Calculated properties

At the PBE+D3(BJ) level, ScSbSe2Te (space group R3m, #160) shows a lowest ω_opt(Γ) (< 0 if imaginary) of 52.20 1/cm.
According to MEAM (force field), Co2Cu3 (space group Immm, #71) has a lowest ω_opt(Γ) (< 0 if imaginary) of 110.3 1/cm.
According to PET-MAD-S 1.6+D3(BJ) (machine-learned potential), Sc5AlN6 (space group C2/m) has a lowest ω_opt(Γ) (< 0 if imaginary) of 192.5 1/cm.
According to PBEsol, GaAl4P5 (space group I-4, #82) has a lowest ω_opt(Γ) (< 0 if imaginary) of 132.2 1/cm.
At the PBE level, PdNi (space group Pmmn, #59) shows a lowest ω_opt(Γ) (< 0 if imaginary) of 110.5 1/cm.
According to PET-OMat-S (machine-learned potential), In5P4As (space group R3m, #160) has a lowest ω_opt(Γ) (< 0 if imaginary) of 35.34 1/cm.
At the MACE-MPA-0+D3(BJ) (machine-learned potential) level, BiSbSTe2 (space group R3m) shows a lowest ω_opt(Γ) (< 0 if imaginary) of 44.07 1/cm.
According to PBE+D3(BJ), ZrSnSe4 (space group C2/m, #12) has a lowest ω_opt(Γ) (< 0 if imaginary) of 30.68 1/cm.
According to PBEsol, Au3CuSn4 (space group P-3m1, #164) has a lowest ω_opt(Γ) (< 0 if imaginary) of 42.44 1/cm.
According to PBE+D3, In2GaSb3 (space group Imm2, #44) has a lowest ω_opt(Γ) (< 0 if imaginary) of -26.65 1/cm.
According to EAM (force field), PtCuAl3 (space group P3m1, #156) (remark: doubtful: it relaxed to a cell whose proportions differ from the given one's by over 8%) has a lowest ω_opt(Γ) (< 0 if imaginary) of 61.62 1/cm.
At the EAM (force field) level, TiCu (space group Pnma) (remark: doubtful: it relaxed to a cell whose proportions differ from the given one's by over 8%) shows a lowest ω_opt(Γ) (< 0 if imaginary) of 81.00 1/cm.
According to MACE-MPA-0 (machine-learned potential), AuCu2Al (space group Pmmm, #47) has a lowest ω_opt(Γ) (< 0 if imaginary) of 103.3 1/cm.
According to LDA, Ge2SeTe (space group P2_1/m, #11) has a lowest ω_opt(Γ) (< 0 if imaginary) of 28.59 1/cm.
At the CHGNet 0.3.0+D3(BJ) (machine-learned potential) level, a two-dimensional crystal of 2H-lead iodide (layer count 1) shows a lowest ω_opt(Γ) (< 0 if imaginary) of 32.18 1/cm.
At the PBEsol level, BaMg2Tl (space group Fm-3m, #225) shows a lowest ω_opt(Γ) (< 0 if imaginary) of 70.28 1/cm.
At the PET-MAD-S 1.6+D3(BJ) (machine-learned potential) level, BiSb3Se4Te2 (space group Pm, #6) shows a lowest ω_opt(Γ) (< 0 if imaginary) of 37.98 1/cm.
At the MACE-MPA-0 (machine-learned potential) level, NiCu2Al4 (space group R3m, #160) shows a lowest ω_opt(Γ) (< 0 if imaginary) of 63.62 1/cm.
According to PET-OMat-S (machine-learned potential), In3P2As (space group Imm2, #44) has a lowest ω_opt(Γ) (< 0 if imaginary) of 58.38 1/cm.
According to PET-MAD-S 1.6+D3(BJ) (machine-learned potential), BiSbTe3 (space group P2/m, #10) has a lowest ω_opt(Γ) (< 0 if imaginary) of 39.15 1/cm.
At the PET-OMAD-S (machine-learned potential) level, SrMgCuSb2 (space group P3m1) shows a lowest ω_opt(Γ) (< 0 if imaginary) of 58.24 1/cm.
At the SevenNet-0 (machine-learned potential) level, Mg2SnSiN4 (space group I-4, #82) shows a lowest ω_opt(Γ) (< 0 if imaginary) of 218.2 1/cm.
At the PBE+D3(BJ) level, SnZnSe2 (space group R3m) shows a lowest ω_opt(Γ) (< 0 if imaginary) of 35.79 1/cm.
At the PET-OMat-S (machine-learned potential) level, InGa3C3 (space group P-6m2, #187) shows a lowest ω_opt(Γ) (< 0 if imaginary) of 76.73 1/cm.
According to MACE-MPA-0 (machine-learned potential), RuPdZnPb (space group P4mm) has a lowest ω_opt(Γ) (< 0 if imaginary) of 64.33 1/cm.
At the MACE-MPA-0 (machine-learned potential) level, Hf5CN4 (space group I4/m, #87) shows a lowest ω_opt(Γ) (< 0 if imaginary) of 110.5 1/cm.
At the SevenNet-l3i5 (machine-learned potential) level, Co2AlPb2 (space group P-3m1, #164) shows a lowest ω_opt(Γ) (< 0 if imaginary) of 60.84 1/cm.
At the MACE-MPA-0 (machine-learned potential) level, PtNi4 (space group C2/m, #12) shows a lowest ω_opt(Γ) (< 0 if imaginary) of 113.1 1/cm.
According to PBEsol, In5P3As2 (space group R3m, #160) has a lowest ω_opt(Γ) (< 0 if imaginary) of 33.80 1/cm.
According to PBEsol, Ag2CuSn (space group Pm) has a lowest ω_opt(Γ) (< 0 if imaginary) of 57.09 1/cm.
At the PBE level, Li2TaNbO6 (space group R-3) shows a lowest ω_opt(Γ) (< 0 if imaginary) of -113.7 1/cm.
According to MACE-MPA-0 (machine-learned potential), MnSTe (space group Pca2_1, #29) has a lowest ω_opt(Γ) (< 0 if imaginary) of 58.71 1/cm.